RPBE//rev-vdW-DF2 gives the reaction MoO2I2* → MoO2I* + I* on Mo(321) precovered with 7.2 CO per nm² (1.11 nm² cell) (remark: the saddle has no imaginary mode on a rigid slab; the surface itself rearranges; the layer rearranges into a higher form than its reference, and a lower one may exist) an energy of the transition state relative to the gas-phase reactant of -2.02 eV and an energy of the transition state less that on the clean surface, both relative to the gas of 2.64 eV.
RPBE//rev-vdW-DF2 gives the reaction AlH3(N(CH3)3)* → AlH3* + N(CH3)3* on Ru(0001) precovered with 1.3 hfac per nm² (1.59 nm² cell, hfac: hexafluoroacetylacetonate) an energy of the transition state relative to the gas-phase reactant of -1.39 eV.